Computed values

With r2SCAN meta-GGA, we obtain for the (100) face of tetragonal Co₃Pt₄Ni [I4/mmm, #139] (thickness t = 7.5 Å) a net moment of 1.10 μB/atom.